Within DFT-r2SCAN, ScRh2 in Fd-3m is found to have a total magnetic moment per atom of 0.0 μB per atom.
Within DFT-r2SCAN, Ga2TiO2 in P21 is found to have a total magnetic moment per atom of 0.0 μB per atom.
BF3 in P212121 was studied in r2SCAN+rVV10, where its total magnetic moment per atom equals 0.0 μB per atom.
Within r2SCAN+rVV10, trigonal Ga2TiS5 in P-3m1, #164 is found to have a total magnetic moment per atom of 0.0 μB per atom.
Within r2SCAN+rVV10, triclinic PdCr2Se4 in P-1, #2 is found to have a total magnetic moment per atom of 0.0 μB per atom.
MgGeTeO6 in P321 was studied in r2SCAN+U+rVV10, where its total magnetic moment per atom equals 0.0 μB per atom.
Within DFT-r2SCAN, Hg2S2O7 in C2 is found to have a total magnetic moment per atom of 0.0 μB per atom.
Gd2MnCrO6 in P21/c was studied in r2SCAN+U, where its total magnetic moment per atom equals 0.7 μB per atom.
CoF3 in C2/m was studied in r2SCAN+U, where its total magnetic moment per atom equals 0.0 μB per atom.
Within r2SCAN+rVV10, monoclinic TiAgAu2P5 in Pm, #6 is found to have a total magnetic moment per atom of 0.0 μB per atom.
Within DFT-HSE06, monoclinic LiBe4In4Al5Si6N20 in Pc, #7 is found to have a total magnetic moment per atom of 0.0 μB per atom.
orthorhombic Cd3Te2Se in Imm2, #44 was studied in r2SCAN+rVV10, where its total magnetic moment per atom equals 0.0 μB per atom.
Ba2InF7 in P21/c was studied in DFT-r2SCAN, where its total magnetic moment per atom equals 0.0 μB per atom.
Within DFT-r2SCAN, half-Heusler LiMgBi is found to have a total magnetic moment per atom of 0.0 μB per atom.
triclinic Sr4O2(SO4)S in P1, #1 was studied in DFT-r2SCAN, where its total magnetic moment per atom equals 0.0 μB per atom.
Within DFT-r2SCAN, trigonal BaNiC in P-3m1, #164 is found to have a total magnetic moment per atom of 0.0 μB per atom.
Within DFT-r2SCAN, tetragonal Ba3Zn2O5 in P4/mmm, #123 is found to have a total magnetic moment per atom of 0.0 μB per atom.
CoCrZrO5 in P21/c was studied in r2SCAN+U, where its total magnetic moment per atom equals 0.0 μB per atom.
tetragonal Cu2SiO3 in I4/mmm, #139 was studied in DFT-r2SCAN, where its total magnetic moment per atom equals 0.0 μB per atom.
Within r2SCAN+rVV10, tetragonal MoO3(SeO2)(NO2) in I4cm, #108 (remark: the magnetic order is undecided) is found to have a total magnetic moment per atom of 0.1 μB per atom.
Within r2SCAN+rVV10, rhombohedral Ca3Pm3TlGeN2 in R-3m, #166 (remark: 4f moments left out) is found to have a total magnetic moment per atom of 0.0 μB per atom.
Within DFT-r2SCAN, cubic P4O10 in I-43m, #217 is found to have a total magnetic moment per atom of 0.0 μB per atom.
Within DFT-r2SCAN, hexagonal Re4OsC in P-6m2, #187 is found to have a total magnetic moment per atom of 0.0 μB per atom.
Within DFT-r2SCAN, monoclinic Ag2Mg2SiO5 in P21/m, #11 is found to have a total magnetic moment per atom of 0.0 μB per atom.